Simulation summary

an O vacancy with added F near the interface of amorphous Al2O3 on SnO(001), 1.1 Å into the amorphous Al2O3 from interface 1 / HSE06+D3(BJ) (remark: one site in one model; one charge is only metastable; includes a wider rearrangement of the stack; this method missed its lab check) / Fermi level position above the SnO VBM where the stable charge state changes between +1 and 0 1.77 eV / Fermi level position above the SnO VBM where the stable charge state changes between +1 and -1 0.47 eV / Fermi level position above the SnO VBM where the stable charge state changes between 0 and -1 -0.83 eV